DFT results

1. wurtzite AlN in #186, (Ca_Al–Ca_Al) defect complex, charge -1, spin 1/2, about Cs symmetry, nucleus: Ca with 4 N at 2.18 to 2.24 Å, part of the defect, 2.21 Å from the atom with the most spin: HSE06 (remark: the isotropic part lacks core polarization) ⁴³Ca Fermi contact coupling -11.0 MHz, anisotropic ⁴³Ca hyperfine constant b (A∥ = a + 2b) -6.34 MHz
2. alpha-Al2O3 in #167, (Ca_Al–H_i) defect complex, charge +2, spin 1, about C1 symmetry, nucleus: Ca with 6 O at 2.08 to 2.42 Å, part of the defect, 4.11 Å from the atom with the most spin: DD-PBE0 on HSE06 geometries (remark: the isotropic part lacks core polarization) ⁴³Ca Fermi contact coupling -13.5 MHz, anisotropic ⁴³Ca hyperfine constant b (A∥ = a + 2b) -1.55 MHz
3. β-Ga2O3 in C2/m, Ca on Ga's site next to Fe on Ga's site, charge -1, spin 5/2, on the Ga site with 6 O at a mean 2.00 Å and the Ga site with 6 O at a mean 2.00 Å, about C1 symmetry, nucleus: Ca with 6 O at 2.16 to 2.31 Å, part of the defect, 3.08 Å from the atom with the most spin: r2SCAN on HSE06 geometries (remark: the isotropic part lacks core polarization) ⁴³Ca Fermi contact coupling -0.57 MHz, anisotropic ⁴³Ca hyperfine constant b (A∥ = a + 2b) -0.18 MHz
4. wurtzite GaN in P63mc, Ca on Ga's site next to Si on Ga's site, charge +1, spin 1/2, about C1 symmetry, nucleus: Ca with 4 N at 2.20 to 2.26 Å, part of the defect, 2.26 Å from the atom with the most spin: r2SCAN on HSE06 geometries (remark: the isotropic part lacks core polarization) ⁴³Ca Fermi contact coupling -6.01 MHz, anisotropic ⁴³Ca hyperfine constant b (A∥ = a + 2b) -6.21 MHz
5. m-HfO2, (Ca_Hf–W_Hf) defect complex, charge -2, spin 1, about C1 symmetry, nucleus: Ca with 7 O at 2.20 to 2.42 Å, part of the defect, 3.29 Å from the atom with the most spin: DD-PBE0 on HSE06 geometries (remark: the isotropic part lacks core polarization) ⁴³Ca Fermi contact coupling -0.78 MHz, anisotropic ⁴³Ca hyperfine constant b (A∥ = a + 2b) -0.16 MHz